Calculated properties

MoCl5 adsorbed on amorphous Al2O3 with 7.2 OH per nm², coverage 0.90 per nm², intact by RPBE-D3//r2SCAN+rVV10 (remark: not checked against measurements; one small patch, and a learned potential made the glass; the surface is metastable, as it has a lower form) -> adsorption energy (negative if bound) -1.79 eV
clean molybdenum (110) surface, ordered monolayer of the thiol C12H26S (R-SH → RS* + ½ H2, R = dodecyl), 3.58 molecules/nm², 1 per cell by BEEF-vdW on rev-vdW-DF2 geometries (remark: not checked against measurements) -> reaction energy per molecule (from the uncoated surface and the gas, negative if favourable) -3.05 eV, work function of the uncoated surface 4.79 eV
surface reaction RuHCl(CO)3* + H* ⟶ RuCl(CO)3* + H2* on the Ru(0001) slab by harmonic transition-state theory on rev-vdW-DF2 (remark: this method missed its lab check on barriers; only an estimate, as no saddle converged) -> log10 of the backward rate constant in s⁻¹ (300 °C, per site at unit coverages) 7.7
wurtzite-type AlN with magnesium substituted on 8.33% and silicon on 8.33% of the cation sites, (0001) film, +3% biaxial strain, one Al40Mg4Si4N48 SQS by DFT-PBEsol (remark: the same calculation in HSE06 missed its lab check) -> calculated band gap (counting any defect levels) 2.99 eV
rock salt ZnO, σij = 0 for all components by r2SCAN+rVV10 -> effective coordination number of Zn 6.0, mean bond length of Zn 2.127 Å, effective coordination number of O 6.0, mean bond length of O 2.127 Å
gaseous GaHBr2⁻, doublet, anion of: dibromohydridogallium by ωB97X-D3(BJ) -> harmonic wavenumber (mode 1 of 6 in ascending order) 75 cm-1, harmonic wavenumber (mode 2 of 6 in ascending order) 228 cm-1, harmonic wavenumber (mode 3 of 6 in ascending order) 236 cm-1, harmonic wavenumber (mode 4 of 6 in ascending order) 513 cm-1, harmonic wavenumber (mode 5 of 6 in ascending order) 552 cm-1, harmonic wavenumber (mode 6 of 6 in ascending order) 1755 cm-1
bare Ir(111), O atom (bonded to H and C) of intact adsorbed EtCOOH, coverage 0.98 per nm² by r2SCAN ΔSCF on r2SCAN+rVV10 geometries (remark: not checked against measurements) -> core-level O 1s binding-energy shift (relative to O bonded to H and C in gaseous EtCOOH, after adding the adsorbate-free surface's work function) -1.35 eV, initial-state part of the O 1s shift (relative to O bonded to H and C in gaseous EtCOOH, after adding the adsorbate-free surface's work function) 1.58 eV, final-state (screening) part of the O 1s shift (relative to O bonded to H and C in gaseous EtCOOH, after adding the adsorbate-free surface's work function) -2.93 eV
B-tantala, copper interstitial defect (Cu_i), each chemical potential set to the energy per atom of the pure element by DFT-HSE06 (remark: a lower state may be missing; not checked against measurements) -> formation energy with Fermi level in mid gap 0.04 eV, most stable charge with Fermi level in mid gap 2 e, formation energy with Fermi level at valence band top (charge +3) -5.65 eV, formation energy with Fermi level at valence band top (charge +2) -4.72 eV, formation energy with Fermi level at valence band top (charge +1) -2.11 eV
the gas-phase dissociative ionization e⁻ + AlEt2 → AlEt + C2H5⁺ + 2 e⁻ by B2GP-PLYP-D3(BJ)//ωB97X-D3(BJ) (remark: not checked against measurements) -> thermochemical threshold energy at 0 K 9.73 eV
copper dialuminide (CuAl2) (I4/mcm, no. 140), unsupported 3.11-nm-thick nanosheet with (110) faces, made, 29 atomic planes, both surfaces truncated at the Al plane 1.35 Å above the next Al plane by DFT-r2SCAN (remark: not checked against measurements) -> excess energy over the bulk crystal (0 K, surplus atoms referred to Al metal) 0.065 eV/atom, excess energy per nominal surface area (0 K, surplus atoms referred to Al metal) 1.12 J/m²
gaseous COF2, name: carbonyl fluoride by B2GP-PLYP-D3(BJ)//ωB97X-D3(BJ) (remark: not checked against measurements) -> adiabatic electron affinity 0.05 eV, anion vertical detachment energy 2.04 eV
SiHF3* → SiHF2* + F* on Rh(211) by r2SCAN+rVV10//rev-vdW-DF2 (remark: the same calculation in rev-vdW-DF2 missed its lab check; it probably has a faster way to split; DFT didn't follow the whole path; the slab's lower magnetic state isn't used) -> activation barrier from the adsorbed reactant 0.55 eV, energy of the transition state relative to the gas-phase reactant 0.18 eV
scandium trialuminide (Al3Sc) (Pm-3m, no. 221), phosphorus diffusing interstitially by r2SCAN+rVV10 on rescaled r2SCAN geometries (remark: not checked against measurements) -> migration barrier for diffusion in three dimensions (without zero-point energy) 1.90 eV, migration barrier for diffusion in three dimensions (with zero-point energy from r2SCAN) 1.89 eV
germanium (space group Fd-3m) with a substitutional aluminum concentration of 1.4×10²¹ atoms/cm³ (3.12 at.%), regularly spaced neutral dopants, constrained to the pristine r2SCAN cell, no SO coupling, CBM assigned to the L point by HSE06 on r2SCAN geometries (remark: this method missed its lab check) -> rise of the absorption edge (undoped host with as many holes in rigid bands) 0.883 eV, optical effective mass (undoped host with as many holes in rigid bands) 0.318 m_e, unscreened plasma energy (undoped host with as many holes in rigid bands) 2.44 eV
the gas-phase reaction HfCp2Me2 + HF → HfCpMe2F + CpH by ωB97M(2)//PBE0-D3(BJ) (remark: not checked against measurements; the barrier from the reactants' complex may be much higher) -> activation enthalpy at 298 K (one step, from separated reactants) 75.0 kJ/mol
monoclinic hafnia (P21/c, no. 14), substitutional bromine impurity at the oxygen site (BrO), O sublattice position coordinated by 3 Hf atoms, mean separation 2.08 Å, total spin magnetization 1 μB (charge state +4), 0 μB (charge state +3) by HISS (remark: it has rearranged away from the named sites; one charge is never the lowest (negative U); the host also self-traps holes; such barriers missed their lab check, and real ones can be far lower) -> classical capture barrier from the configuration-coordinate curves (hole capture at charge +3) 0.11 eV, Marcus capture barrier (hole capture at charge +3) 0.11 eV
Ni adatom on Ni(1 ML)/Cu(100), pseudomorphic by r2SCAN+rVV10 (remark: this method missed its lab check on metal adatoms; the added element's arrangement is assumed) -> adsorption energy from the free atom (negative if bound) -4.086 eV
diffusion of the Si vacancy along the coincidence interface of tetragonal MoSi2(110) with N-terminated TiN(111), 4:9 supercell match, relative rotation 0.1°, with the strain (0.9% and 0.6%) applied to TiN by RPBE (remark: the same calculation in r2SCAN missed its lab check; an idealized interface) -> migration barrier (along [-111]) 1.06 eV, migration barrier (in the plane, perpendicular to [-111]) 1.06 eV, migration barrier in the easiest direction minus the bulk's 0.53 eV, migration barrier in the easiest direction minus the bulk's, plus the segregation energy -1.00 eV
splitting of surface-bound Al(N(CH3)2)F into adsorbed Al(N(CH3)2) and one fluorine adatom on an Al3Ta(110) slab terminated by aluminum by harmonic transition-state theory on RPBE//rev-vdW-DF2 -> log10 of the forward rate constant in s⁻¹ (200 °C) 3.0, log10 of the forward rate constant in s⁻¹ (300 °C) 4.6, log10 of the forward rate constant in s⁻¹ (400 °C) 5.8, log10 of the backward rate constant in s⁻¹ (300 °C, per site at unit coverages) 12.3
diamond cubic Si (Fd-3m), Pt on Si's site next to interstitial F, charge -1 by DFT-r2SCAN (remark: such values missed their lab check; one k-point can split like atoms by about 0.3 eV; the frozen core may make Si's shifts 10 to 20% too large) -> initial-state Si 2p binding-energy shift from the perfect crystal (one atom 3.7 Å from the defect's centre, the higher in value of 2 sorts there) -0.41 eV, initial-state Si 2p binding-energy shift from the perfect crystal (one atom 3.8 Å from the defect's centre, the lower in value of 2 sorts there) -0.32 eV, initial-state Si 2p binding-energy shift from the perfect crystal (one atom 3.8 Å from the defect's centre, the higher in value of 2 sorts there) -0.01 eV, initial-state Si 2p binding-energy shift from the perfect crystal (one atom 4.2 Å from the defect's centre) -0.08 eV, initial-state Si 2p binding-energy shift from the perfect crystal (mean over 2 atoms 4.4 Å from the defect's centre) -0.21 eV, initial-state Si 2p binding-energy shift from the perfect crystal (one atom 4.9 Å from the defect's centre, the lower in value of 2 sorts there) -0.56 eV
aqueous cleavage of the Si-O bond of Si(OPO(OH)2)(OSiH3)2-OSiH3 (a cluster model of SiO2) by OH⁻, 3 additional explicit H₂O, etchant at 1 mol L⁻¹, associative reaction path by ωB97M-V/SMD//B3LYP-D4 (remark: this method missed its lab check) -> Gibbs energy of the reactant complex relative to the separated reactants (25 °C) -81.0 kJ/mol, Gibbs energy of the first transition state relative to the separated reactants (Si-O forms and H transfer, 25 °C) -44.6 kJ/mol, Gibbs energy of the intermediate relative to the separated reactants (adduct, 25 °C) -61.2 kJ/mol, Gibbs energy of the second transition state relative to the separated reactants (Si-O breaks and H transfer, 25 °C) -36.6 kJ/mol, Gibbs energy of the product complex relative to the separated reactants (25 °C) -82.8 kJ/mol
gaseous GaS, name: gallium monosulfide by CCSD(T)//ωB97X-D3(BJ) -> adiabatic electron affinity 2.76 eV
bixbyite indium(III) oxide, substitutional zinc impurity at the indium site (ZnIn), charge 0, spin 1/2, on the In site with 6 O at a mean 2.19 Å, about C2 symmetry, nucleus: In with 6 O at 2.17 to 2.22 Å, 2.22 Å from the atom with the most spin, mean of 2 alike by DFT-HSE06 (remark: a lower, rearranged state exists) -> quadrupole coupling eQVzz/h of ¹¹⁵In 153 MHz, field-gradient asymmetry η 0.29, net spin on the atom (in its Voronoi cell) -0.004 electrons, net s spin on the atom (in its PAW sphere) -0.003 electrons, net p spin on the atom (in its PAW sphere) -0.003 electrons
niobium arsenide (NbAs) (I41md, no. 109), unsupported 1.77-nm-thick nanosheet with (001) faces, made, 12 atomic layers thick, inequivalent surfaces, Nb-terminated top covered by an ordered hydrogen overlayer at 8.3 atoms nm⁻², T = 300 K, current ∥ the less conductive in-plane ⟨100⟩ axis by PBEsol + non-self-consistent spin-orbit coupling on rescaled r2SCAN geometries (remark: not checked against measurements; functionals differ widely on its moments) -> ballistic conductance per width 6.60 G₀/nm, ballistic conductance per cross-sectional area 0.292 ×10¹⁵ S/m², ratio to the bulk's ballistic conductance per area 6.29, ratio to the bulk's conductivity (at the same constant relaxation time) 4.49